| formula | functional | remark | vacuum WF of the gate electrode with the dielectric removed [eV] | W_sep (unrelaxed) [J/m^2] |
|---|---|---|---|---|
| Ni3Tc on amorphous HfSiO4 | r2SCAN | a learned potential made the glass | 4.439 | 1.110 |